Calculated properties

Crystal	Space group	System	Method	Surface energy γ [J m-2]
Zr4CN	I4_1md	(310) face	r²SCAN	1.99